Within HSE06 on r²SCAN geometries, an O atom (bonded to 3 In at 2.09 to 2.11 Å) in low-density a-InGaZnO4 (ρ = 4.75 g/cm³) (pristine, quenched model 2) (remark: such values missed their lab check; a learned potential made the glass) is found to have an electric quadrupole coupling constant C_Q of the O-17 nucleus of 4.47 MHz.